At the r2SCAN+rVV10 level, the etch step (*Si)2(*SiCl)SnCl → the surface without it + SnCl2(g) (SnCl2 leaving, with its neighbour's Cl; Sn in place of the reacting Si atom) on Cl-terminated Si(100)-(2×1) (one Cl per dimer atom) (simulation cell of 1.18 nm²) (remark: for the first to leave a perfect terrace; other bonds change too) shows a zero-point correction to the reaction energy (to the separated products) of -0.11 eV.
At the DD-r2SCAN level, an O monovacancy (V_O) in alpha-beryllium oxide (overall spin moment 1 μB when the defect charge is -3, 0 μB when it is -4, metastable arrangement when it is -3) (remark: one charge is never the lowest (negative U); the same atoms are lower as another defect; an unsure charge correction) shows a transition level above valence band (-3/-4) of 10.04 eV and a transition level below conduction band (-3/-4) of 1.68 eV.
According to HISS, a Pt substitutional on Mg (Pt_Mg) in B1 magnesium oxide (total spin moment of 2 μB in the 0 charge state and 1 μB in the -1 charge state) (remark: such values missed their lab check) has a relaxation energy (charge 0, from the geometry of charge -1) of 1.57 eV, a Huang Rhys factor (charge 0, from the geometry of charge -1) of 27, an effective phonon energy (charge 0, along the 0/-1 configuration coordinate) of 51 meV, a relaxation energy (charge -1, from the geometry of charge 0) of 1.60 eV, a Huang Rhys factor (charge -1, from the geometry of charge 0) of 27 and an effective phonon energy (charge -1, along the 0/-1 configuration coordinate) of 52 meV.
According to HSE06-D3(BJ)//r2SCAN+rVV10, the reaction Ga(HCOO)2* + F* → Ga vacancy + GaF(HCOO)2(g) at a top Ga atom (originally bonded to 6 F) on GaF3(01-12) (6-fold coordinated site) (surface area of 2.01 nm² per cell) (remark: not checked against measurements; a state may be metastable) has a desorption energy of the etch product of 4.96 eV.
At the ωB97M-V/SMD//B3LYP-D4 with no outer waters level, the aqueous equilibrium [TiO(H2O)5]²⁺ + C6H6O3 ⇌ [Ti(C6H5O3)(OH)(H2O)3]²⁺ + 2 H2O (ligand, in any protonation state: maltolate) (remark: not checked against measurements, and ωB97M-V/SMD's mean absolute error on binding constants is 9.3 log units) shows a log10 of the equilibrium constant at 25 °C of 3.2 and a standard Gibbs energy of reaction at 25 °C of -18.3 kJ/mol.
According to HSE06 on r2SCAN+rVV10 geometries, zincblende ZnO with 12.5% Sc and 6.25% charge-compensating vacancies on the cation sublattice (0 GPa, Zn39Sc6O48 quasirandom supercell, single configuration) (remark: not checked against measurements) has a highest filled level relative to the wurtzite phase's (aligned at the anions) of 0.18 eV and a lowest empty level relative to the wurtzite phase's (aligned at the anions) of -0.11 eV.
At the r2SCAN on HSE06 geometries level, B on Al's site next to Be on Al's site in wurtzite AlN (P63mc) (charge 0, spin 1/2, about C1 symmetry, nucleus: N with 4 Al at 1.87 to 1.90 Å, 2.93 Å from the atom with the most spin) (remark: in a test radical the isotropic part was over 25% off the all-electron value) shows an isotropic ¹⁴N hyperfine coupling a of 2.42 MHz and an axial ¹⁴N hyperfine coupling b (A∥ = a + 2b) of 1.59 MHz.
According to r2SCAN meta-GGA, an O atom (bonded to 1 In and 2 Ga; 2.95 Å from the defect) at an O vacancy holding one H (charge +1; as H on metal; the missing O was bonded to 4 In; nearest metals In at 2.2 Å, In at 2.2 Å, In at 2.5 Å, In at 2.6 Å and Ga at 3.6 Å) in a-InGaO (In:Ga = 2:1) (remark: not checked against measurements; a learned potential made the glass; without the cell's charged background, about 0.2 eV higher per unit of positive charge; with the core hole its sign may differ) has an initial-state O 1s binding-energy shift (relative to its element's mean in the defect-free film) of 0.42 eV and an initial-state O 1s binding-energy shift (relative to the same atom without the defect) of 0.29 eV.
At the BEEF-vdW + harmonic transition-state theory on rescaled rev-vdW-DF2 geometries and vibrations level, outward diffusion of C at the Sc-terminated ScSi(010) surface (axes c < a < b, 1.7 C atoms/nm², from its most stable site 2.15 to 4.3 Å deep to that up to 2.15 Å deep) (remark: not checked against measurements; run without spin, though it may be magnetic) shows a log10 of the rate constant in s⁻¹ (200 °C) of -3.4, a log10 of the rate constant in s⁻¹ (300 °C) of -0.6 and a log10 of the rate constant in s⁻¹ (400 °C) of 1.4.
At the r2SCAN + T-matrix level, an O substitutional on As (O_As) in zinc-blende gallium arsenide (F-43m) (defect charge of +1) (remark: not checked against measurements; the defect's scattering is probably a little low; a charged defect's resonance can depend on the cell's size) shows a lowest resonant phonon-scattering frequency (sharp or broad, from the scattering phase shifts) of 3.5 THz.
At the RPBE//r2SCAN+rVV10 level, the reaction O-SiHCl2* + O3 → O-SiCl2(OOOH)* (oxidant's insertion; following O-H* + SiHCl3 → O-SiHCl2* + HCl; the grafted Si is bonded to one O of the surface) on hydroxylated α-cristobalite SiO2(101) with 4.9 single silanols per nm² (A = 1.63 nm² per surface cell) (remark: not checked against measurements; its electronic state is in doubt; one determinant describes ozone poorly) shows an activation barrier (from the adsorbed state) of 0.33 eV, a transition-state energy (relative to the separated reactants) of 0.48 eV, a reverse barrier of 3.20 eV and an overall barrier (largest rise from any state to a later one) of 0.48 eV.
According to DFT (PBEsol), the band of the scissor of NH2 bonded to Si (2 modes per cell) at the reacting site before the step N-H* + SiMe3Cl → N-SiMe3* + HCl on β-Si3N4(0001) with 6.0 NH2 and 6.0 NH per nm² (1.5 nm² cell) (remark: not checked against measurements; rough, from few k-points) has an infrared intensity (per cell, summed over both in-plane directions) of 20 km/mol.
According to harmonic transition-state theory on optB88-vdW//rev-vdW-DF2, CCCC(CF2)O* → CCCC(CF)O* + F*, Al/Cu-terminated η2-CuAl(001), axes b < c < a (remark: the same calculation in rev-vdW-DF2 missed its lab check on barriers; the surface itself rearranges; the saddle has no imaginary mode on a rigid slab; the saddle is mainly another motion than the bond's breaking) has a log10 of the backward rate constant in s⁻¹ (300 °C, per site at unit coverages) of -6.4.
According to HSE06 on r2SCAN geometries, InAs (F-43m) with Ca replacing 3.12% of the In atoms (5.6×10²⁰ cm⁻³) (ordered doping with neutral centers, lattice parameters constrained to undoped r2SCAN+rVV10 values, excluding spin-orbit coupling) (remark: not checked against measurements) has a Fermi level below the valence band edge (undoped host with as many holes in rigid bands) of 0.190 eV and a density of states at the Fermi level (undoped host with as many holes in rigid bands) of 4.5e+21 per eV per cm³.
According to r2SCAN+rVV10, the band of the rock of CH3 bonded to Mo and Si (the 2nd highest in wavenumber of 3 such; 2 modes per cell) at the reacting site after the step SiHMe3 → SiMe3* + H* on clean (110) surface of molybdenum (in-plane cell area of 1.1 nm²) (remark: the product may have lower forms) has a share of the named motion in the band of 74 %.
At the HSE06 hybrid DFT level, a Li substitutional on Mo (Li_Mo) in 3R-molybdenum disulfide shows a distance from the Li atom to its nearest neighbour, S (charge -3) of 2.46 Å and a displacement of the Li atom from the lattice site (charge -3) of 0.02 Å.
At the G0W0@ωB97X-D3(BJ)//ωB97X-D3(BJ) level, gaseous GaCl2(OtBu) (name: (tert-butoxo)dichlorogallium) (remark: not checked against measurements) shows a binding energy of occupied level 2 (counted from the highest, with levels of like energy grouped) of 11.9 eV, a binding energy of occupied level 3 (counted from the highest, with levels of like energy grouped) of 12.2 eV, a binding energy of occupied level 4 (counted from the highest, with levels of like energy grouped) of 12.5 eV, a binding energy of occupied level 5 (counted from the highest, with levels of like energy grouped) of 12.9 eV, a binding energy of occupied level 6 (counted from the highest, with levels of like energy grouped) of 13.2 eV and a binding energy of occupied level 7 (counted from the highest, with levels of like energy grouped) of 13.5 eV.
At the HSE06 hybrid DFT level, V_O+N near the interface of Al2O3 and As-terminated In0.5Ga0.5As(001) (1.0 Å deep in a-Al2O3 from interface 1 (top As-terminated (001) surface of In0.5Ga0.5As)) (remark: one site in one model) shows a net spin moment (charge state 0) of 1 μB, a length of the N atom's shortest bond, to Al (charge state 0) of 1.802 Å, an intrinsic atomic orbital (IAO) charge of the N atom (charge state 0) of -1.10 e and a largest Hirshfeld spin of one atom, on As (charge state 0) of 0.37 μB.
At the BEEF-vdW on rev-vdW-DF2 geometries level, an ordered monolayer of the amine C10H6F17N (R-NH2 → RNH2*, R = 1H,1H,2H,2H-perfluorodecyl) on unmodified TiN (100) surface (remark: not checked against measurements; a small difference, which magnifies errors) shows a reaction energy per added molecule (on going from 2.80 to 3.20 per nm², negative if favourable) of -1.7 eV and a reaction energy per added molecule (on going from 3.20 to 3.74 per nm², negative if favourable) of -1.1 eV.
According to optB88-vdW on rev-vdW-DF2 geometries, an ordered monolayer of the thiol C11H25NS (R-SH → RS* + ½ H2, R = 11-aminoundecyl) on (111) face of bare silver (grafting density 3.97 molecules/nm², 2 per simulation cell) (remark: this kind of calculation missed its lab check; without the metal adatoms that real thiolates bind; such changes were mostly too negative; noisy by about 0.05 eV) has a change in work function on coating of -0.67 eV.
According to B3LYP-D4/C-PCM, the intermediate in the aqueous cleavage of the Si-O bond of Si(CH3)2(OH)-OSiH3 (a cluster model of a low-k organosilicate) by HF with H3PO4 (3 further explicit waters, etchant at 1 mol/L, its parts already together, associative path; at this point: adduct) has a Si-O distance (bond to the leaving group) of 1.689 Å, a Si-F distance (new bond) of 1.714 Å and an angle between the new bond and the bond to the leaving group of 93 degrees.
At the DD-r2SCAN level, a Cu substitutional on Ga (Cu_Ga) in zinc-blende gallium phosphide (F-43m) (total spin moment of 1 μB in the -1 charge state and 0 μB in the -2 charge state) shows a transition level above valence band (-1/-2) of 0.88 eV and a transition level below conduction band (-1/-2) of 1.48 eV.
At the r2SCAN meta-GGA level, a Zn atom (with a share of the trapped electrons; neighbours O at 1.97, 2.11 and 2.15 Å; nearest metal Ga at 2.58 Å; 1.71 Å from the defect) at an O vacancy holding one H (charge -1; as H on metal; the missing O was bonded to 1 In, 1 Ga and 1 Zn; nearest metals Ga at 1.6 Å, Zn at 1.7 Å, In at 2.5 Å, Zn at 3.2 Å and Ga at 3.2 Å) in amorphous oxide with a metal composition of In:Ga:Zn = 1:2:1 (remark: such values missed their lab check; a learned potential made the glass; metals trap two of the electrons, and in HSE06 such forms are almost never as stable as charge +1) shows a quadrupole coupling C_Q of ⁶⁷Zn of 17.4 MHz and a field-gradient asymmetry η of 0.47.
According to r2SCAN+rVV10, the reaction B(C2H5)3(g) → B(C2H5)2* + C2H5* (dissociative adsorption; B(C2H5)2 goes to the Ga adatom and C2H5 to the Ga rest atom) at an adatom and the nearest rest atom (bare Ga and bare Ga) on GaN(0001)-(2×2)-Ga_ad, clean surface (A = 1.05 nm² per surface cell) has a length of the new B-Ga bond in the product of 2.15 Å and a length of the new C-Ga bond in the product of 2.01 Å.
According to RPBE//r2SCAN+rVV10, the removal of one surface atom as Zr(g) on ZrN (100) surface, bare before adsorption, with 7.2 × 10¹⁴ O atoms/cm² adsorbed (surface area of 0.84 nm² per cell) (remark: not checked against measurements; a rebuilt layer, which a real surface needn't reach; an upper bound; the slab may be too thin) has a removal energy (at the easiest site found, with any ligands taken from the surface) of 9.28 eV.
At the HSE06 on r2SCAN+rVV10 geometries level, rock-salt GaN co-doped with 37.5 at.% Zn and 12.5 at.% W (cation basis) (0 GPa, Ga24Zn18W6N48 quasirandom supercell, single configuration) (remark: this method missed its lab check) shows a calculated band gap (counting any defect levels) of 2.31 eV.
According to LAK on r2SCAN geometries, an O atom (bonded to 1 In, 1 Ga and 1 Zn; 1.73 Å from the defect) at an O vacancy holding two H (charge 0; as one H on metal and a hydroxyl; the missing O was bonded to 3 In; nearest metals In at 2.0 Å, In at 2.2 Å, In at 2.3 Å, Zn at 3.0 Å and In at 3.2 Å) in amorphous InGaZnO4 (remark: such values missed their lab check; a learned potential made the glass; includes a lasting rearrangement of the glass; the sign means little, as η is near 1) has a quadrupole coupling C_Q of ¹⁷O of 3.40 MHz.
At the RPBE//r2SCAN+rVV10 level, the reaction HCl(g) → HCl(surface, split or whole) on diamond(100)-(2×1), with one H on each dimer atom, after adsorbing 4.0 HCl per nm² (1.01 nm² cell) (remark: r2SCAN+rVV10 missed its lab check on metals; a rebuilt layer, which a real surface needn't reach) shows a mean reaction energy (from zero up to this coverage) of 0.44 eV and a mean reaction energy (from 3.0 per nm² up to this coverage) of -0.02 eV.
According to HSE06 hybrid DFT, a Ge substitutional on La neighboring an Y substitutional on La (Ge_La–Y_La) in hexagonal lanthanum oxide (charge 0, spin 1/2, about Cs symmetry, nucleus: Y with 7 O at 2.24 to 2.55 Å, part of the defect, 3.41 Å from the atom with the most spin) (remark: this charge is never the stable one; the isotropic part lacks core polarization) has an isotropic ⁸⁹Y hyperfine coupling a of -2.12 MHz and an axial ⁸⁹Y hyperfine coupling b (A∥ = a + 2b) of -0.10 MHz.
According to HSE06 hybrid DFT, an Er substitutional on Mo (Er_Mo) in 2H-molybdenum diselenide (remark: a charge may not be stable; not checked against measurements) has a lowest stable charge of -3 e.
According to r2SCAN+rVV10, perovskite-phase BaTiO3 with La occupying 4 of the Ba sites and Al occupying 4 of the Ti sites in 8 formula units (single SQS, relaxed to zero stress) (remark: not checked against measurements) has an energy relative to 0.5 perovskite BaTiO3 + 0.5 perovskite LaAlO3 of 175.2 meV per formula unit.
According to a mean-field microkinetic model on RPBE//rev-vdW-DF2 (worse than guessing on published processes), thermal atomic layer deposition of W on W(110) from WF6 and (CH3)2NNH2, with WF6 dosed first (doses: 10 Pa for 2 s then 100 Pa for 10 s, with 5 s purges) (remark: this model missed its lab check; saturation is unsure, as dense layers rebuild the surface; no growth of W, with solid C favoured; that may be false, as this functional puts deposition too far uphill) has a net W growth per cycle (100 °C) of 0.00 atoms/nm², a net W growth per cycle (200 °C) of 0.00 atoms/nm² and a net W growth per cycle (300 °C) of -0.019 atoms/nm².